First-principles data

[DFT (r2SCAN)] La3PdIn12 (space group P4/mmm): ε_2^inter(3 eV) = 10, ε_2^inter(5 eV) = 6.7
[DFT (r2SCAN)] Ba₃CaPt (space group Pm-3m): ε_2^inter(0.5 eV) = 28, ε_2^inter(0.75 eV) = 30, ε_2^inter(1 eV) = 24, ε_2^inter(1.25 eV) = 27, ε_2^inter(1.5 eV) = 13, ε_2^inter(2 eV) = 6.0